Simulation summary

* methylated a-SiO₂ slab modeling SiOCH, bearing 2.8 Si-CH₃ groups and 1.4 OH groups per nm², reaction [C4H12NSi]* + Ru(dmbd)(CO)3 → [C4H12NSi]Ru(dmbd)(CO)2* + CO (Ru(dmbd)(CO)3 = tricarbonyl(2,3-dimethylbutadiene)ruthenium) at a full inhibitor layer of bis(dimethylamino)dimethylsilane (bound by SiMe2(NMe2)2 + H* → SiC4H12N* + C2H7N; 0.7 per nm²), 1.45 nm² cell: ωB97M-V//r²SCAN+rVV10 (remark: not checked against measurements; an unconfirmed saddle; one patch of a glass that a learned potential made; the slab may have a lower form) transition-state energy (relative to the separated reactants) 1.16 eV, activation barrier (from the adsorbed state) 1.84 eV